Computed values

[LAK ΔSCF on r2SCAN geometries] amorphous In-Ga oxide (In:Ga = 1:1), O atom (of a hydroxyl; neighbours Ga at 1.90 Å (which has 5 O), In at 2.08 Å (5 O); H at 0.966 Å; 0.97 Å from the defect) at interstitial H (charge +1; as a hydroxyl; nearest metals In at 2.5 Å, Ga at 2.5 Å, Ga at 2.7 Å, Ga at 3.1 Å and Ga at 3.1 Å) (remark: a learned potential made the glass; includes a lasting rearrangement of the glass; without the cell's charged background, about 0.2 eV higher per unit of positive charge): O 1s chemical shift in binding energy, referenced to the average of all O sites in the defect-free film = 1.87 eV